| formula | space group | case | method | volume [Å³ per atom] |
|---|---|---|---|---|
| Ge8H19AlCl2N2 | P21 | - | HSE06+D3 | 16.1 |
| Ti2TaNbCo4Al4 | Cm | - | r²SCAN | 13.8 |
| Nb2Mo3 | C2/m | - | r²SCAN | 16.5 |
| Ta8Hg | I4/mmm | - | GGA-PBEsol | 17.9 |
| Cd2Sn2PSb3 | C2 | (001) plane strained biaxially by -2.4% | GGA-PBEsol | 30.9 |
| ordered Sn0.6Si0.4 | R-3m | (0001) plane strained biaxially by +2% | vdW-DF3-opt1 | 29.7 |
| RbNaIrF6 | P312 | - | DFT-LDA | 17.0 |
| CrAl | Fd-3m | - | PET-OMat-S (machine-learned potential) | 13.1 |